Simulation summary

According to HSE, C on Si's site with added H near the interface of nitrided SiO2 on the polar faces of 4H-SiC (0.7 Å into the 4H-SiC from interface 1, the Si face, (0001), of 4H-SiC against nitrided SiO2) (remark: one site in one model; the passivant doesn't stay bonded at the defect; its depth differs with its charge; this method missed its lab check) has a C-13 A_iso for the atom with the most unpaired spin in the +2 charge state of 97.6 MHz.